First-principles data

According to transition-state theory on r2SCAN+rVV10 (no better than guessing on published processes), the initial uptake of MoO2Cl2 after the inhibitor butanal (100 Pa; a layer with a one-molecule gap in each cell wherever it stays) on bare TiSi2(001) (C54 phase) vs OH-terminated amorphous HfO2 (6.7 groups/nm²) (precursor gas at 10 Pa) (remark: this method missed its lab check on sticking probabilities; first steps on ideal surfaces, not a film's selectivity; one patch of a glass that a learned potential made; the slab has a lower form; this approach missed its lab check on selectivity; uptake on HfO2 is rough) has a base-10 logarithm of the TiSi2(001)-to-HfO2 uptake rate ratio at 250 °C of 0.0.